First-principles data

Compound & Space group & System & Method & Remark & ⁹¹Zr Fermi contact term A_iso [MHz] \\
\hline
monoclinic ZrO₂ & - & Cl_O-N_O pair, charge +1, spin 1/2, on the O site with 3 Zr at a mean 2.09 Å and the O site with 3 Zr at a mean 2.09 Å, about C1 symmetry, nucleus: Zr with 6 O at 2.06 to 2.30 Å and 1 N at 2.16 Å, 2.16 Å from the atom with the most spin & r2SCAN on HSE06 geometries & this charge is never the stable one; the isotropic part is numerically unsure by about 3 MHz; the isotropic part lacks core polarization; in a test radical the isotropic part was over 25% off the all-electron value & 13.0 \\
HfZrO₄ & #7 & F_O-Sc_Hf pair, polar orthorhombic phase, Hf and Zr in alternate (001) planes, charge -1, spin 1/2, on the O site with 2 Hf and 1 Zr at a mean 2.11 Å, about C1 symmetry, nucleus: Zr with 7 O at 2.06 to 2.26 Å, 3.52 Å from the atom with the most spin & r2SCAN on HSE06 geometries & hardly checked against measurements for such a metal; much of the isotropic part may be the PAW potential's error; the isotropic part is numerically unsure by about 3 MHz; the orbital term is left out, and may be large; the isotropic part lacks core polarization; in a test radical the isotropic part was over 25% off the all-electron value & -10.8 \\